Computed values

## Al₃Sc (space group Pm3̄m), S randomly substituted for Al, 4% of Al sites, equivalent to 2.9 per 100 total lattice sites
DFT (PBEsol) results
shortest S–S distance: 3.09 Å
smallest separation between any sulfur atom and its nearest scandium neighbour: 2.65 Å
smallest separation between any sulfur atom and its nearest aluminum neighbour: 2.51 Å
shortest Sc–Sc distance: 3.59 Å
smallest separation between any scandium atom and its nearest aluminum neighbour: 2.76 Å
shortest Al–Al distance: 2.73 Å